Computed values

r2SCAN+U predicts that TiMn3MgO8 [No. 1] has an energy above the hull (EAH) of 94 meV/atom and a ρ_calc of 4.12 g/cm^3.